Calculated properties

| Compound | Space group | System | Method | Remark | Result |
|---|---|---|---|---|---|
| InGaZnO4 in the amorphous phase | - | O atom (bonded to 2 In and 2 Ga at 1.97 to 2.22 Å), pristine, quenched model 8 | HSE06 on r²SCAN geometries | such values missed their lab check; a learned potential made the glass | ¹⁷O quadrupole coupling C_Q (eQV_zz/h) 2.11 MHz |
| (101) surface of α-cristobalite SiO2 with a single-silanol density of 4.9 nm⁻² | - | N atom (in C12H31MoN4; bonded to 2 C and Mo; N-C 1.45 to 1.46 Å, N-Mo 1.96 Å) of the adsorbed product of the step O-H* + Mo(NtBu)2(NMe2)2 → O-Mo(NtBu)(NHtBu)(NMe2)2*, adsorbed at an areal density of 0.61/nm² | PBEsol ΔSCF on r²SCAN+rVV10 geometries | its lab check passed, but had no case like this; the product may have lower forms | N 1s core-level binding energy (CLBE, from the surface's pre-adsorption vacuum level, aligned to one measured peak) 403.88 eV |
| amorphous In-Ga-Zn oxide (In:Ga:Zn = 2:2:1) | - | In atom (bonded to 5 O at 2.05 to 2.27 Å), defect-free, quenched sample 6 | DFT (r2SCAN) | such values missed their lab check, which had only other elements; a learned potential made the glass; the sign means little, as η is near 1 | nuclear quadrupole interaction constant C_Q(¹¹⁵In) -157 MHz; quadrupole asymmetry parameter η 0.95 |
| interstitial H at the (113) twin boundary in C54 TiSi2 | - | most stable interstitial site, one solute atom per 0.72 nm², with a the shortest axis and c the longest | DFT (r2SCAN) | not checked against measurements | solute segregation energy from a bulk interstitial position in TiSi2 (negative for binding) -0.60 eV |
| one W atom on free-standing monolayer 1H-MoS2 with a vacancy of one Mo and three of its S neighbours (cut from the upper face) | - | - | r²SCAN+rVV10 | not checked against measurements; leaving the opening costs more | out-of-plane diffusion barrier across the sheet from the top side, from the landing site 0.12 eV; bottom-to-top penetration barrier (E_b) from the as-landed adsorbed state 0.48 eV |
| non-polar orthorhombic (Pbcn) HfO2 with Y on 12.5% of the cation sites, Ge on 6.25% of the cation sites and compensating vacancies on 3.12% of the O sites | - | stress-free, one quasi-random Hf26Y4Ge2O62 cell | HSE06 on r²SCAN+rVV10 geometries | not checked against measurements | calculated electronic band gap (counting any defect levels) 5.20 eV |
| monoclinic ZrO2 | - | Zr-site Co | r²SCAN with HSE06 band edges | less sure for a partly filled d or f shell; a charge may not be stable; the host's gap may be too narrow; this method missed its lab check | (+2/+1) charge transition level above the VBM 0.88 eV; (+2/+1) charge transition level below the CBM 4.32 eV; (+1/0) charge transition level above the VBM 0.95 eV; (+1/0) charge transition level below the CBM 4.26 eV; (-2/-3) charge transition level above the VBM 5.13 eV; (-2/-3) charge transition level below the CBM 0.08 eV |
| the reaction Al(CH3)3Br* + MoO2Br* → Al(CH3)2Br* + MoO2(CH3)Br* on Mo(321) | - | - | optB88-vdW//rev-vdW-DF2 | this method puts whole depositions too far uphill | reaction energy E_rxn, non-interacting separate adsorbates -0.62 eV |
| interstitial oxygen near the interface between amorphous SiO2 and the underlying amorphous InGaZnO4 | - | 1.7 Å into the amorphous InGaZnO4 from interface 2, bonded to 1 O at charge +2, bonded to 1 Ga + 1 In + 1 Zn at charge -2, Fermi level at the VBM of amorphous InGaZnO4, against O2 molecules | DFT (r2SCAN) | one site in one model; not checked against measurements | ΔE_f, charge state +1 0.64 eV; ΔE_f, charge state 0 0.87 eV |
| gaseous SnCl4(SMe2) | - | name: tetrachloro(dimethyl sulfide)tin | r²SCAN-D4//ωB97X-D3(BJ) | not checked against measurements | vertical ionisation energy (VIE) 9.59 eV; first adiabatic ionization energy (cation fragmented but still loosely held together) 8.50 eV; VEA 1.14 eV; EA (adiabatic) 2.37 eV; vertical photodetachment energy of the anion 3.13 eV |
| wurtzite GaN | No. 186 | Ir interstitial, spin-polarized, total moment 1 μB at charge state +2 and 0 μB at charge state +1 | DD-r²SCAN | one charge is never the lowest (negative U); such values missed their lab check | vertical emission energy for radiative electron capture at charge state +2 1.86 eV; vertical electron photoionization energy of the defect in charge state +1 3.09 eV; E_em^vert (h⁺ capture, initial q = +1) 0.60 eV; vertical photoionization energy for hole emission from charge state +2 1.83 eV |
| Si-terminated Mo3Si(110) with an adlayer of OH | - | in-plane cell area 1.35 nm² | optB88-vdW//rev-vdW-DF2 | not checked against measurements | average formation energy per adsorbed species at 0.7 per square nanometre, relative to H2O and H2 in the gas phase -0.86 eV; average formation energy per adsorbed species at 8.9 per square nanometre, relative to H2O and H2 in the gas phase -0.95 eV |